DFT results

CoHf2Ni6 (No. 12), (001)-oriented surface, 17.8 Å thick film by HISS (remark: doubtful) -> workfunction 4.66 eV
filled β-Mn-type Mo3NPd2, (001)-oriented surface, 10.2 Å thick film by TASK -> workfunction 3.84 eV
HfSe8Ta2Ti (No. 8), two-dimensional crystal, N = 2 layers by HSE06+D3(BJ) -> workfunction 5.06 eV
Ir2Rh (No. 71), (001)-oriented surface, 8.1 Å thick film by DFT-PBEsol -> workfunction 4.98 eV
CrNi2 (No. 139), (001)-oriented surface, 21.3 Å thick film by DFT (LDA) -> workfunction 4.34 eV
CoGe2Ir (No. 225), (110)-oriented surface, 4.2 Å thick film by hybrid DFT (HSE06) -> workfunction 4.71 eV
Al3Cu4 (No. 160), (11-20)-oriented surface, 5.4 Å thick film by hybrid DFT (HSE06) -> workfunction 4.20 eV
Ag3PdSc4 (No. 123), (110)-oriented surface, 11.8 Å thick film by DFT (r2SCAN) -> workfunction 3.56 eV